First-principles data

Within LDA, an ultrathin sheet of Ge<sub>2</sub>S<sub>3</sub>Se (remark: doubtful) is found to have an electron affinity of 5.91 eV.
Within PBEsol, a (100)-oriented tetragonal GaAl<sub>2</sub>As<sub>3</sub> surface in I-4m2, #119 (film thickness 10.0 Å) is found to have an electron affinity of 4.53 eV.
A sheet of Bi2Te3 in R-3m (3 layers) was studied in r2SCAN+D3(BJ), where its electron affinity equals 4.38 eV. In the lab, Bi2Te3 (R-3m) shows an electron affinity of 5.2 eV.
Within PBEsol, a (111)-oriented cubic Cu<sub>2</sub>O surface in Pn-3m, #224 (film thickness 4.9 Å) is found to have an electron affinity of 4.50 eV. Experimentally, Cu2O (cuprite, Pn-3m) has an electron affinity of 3.1 eV (300 K, approximate).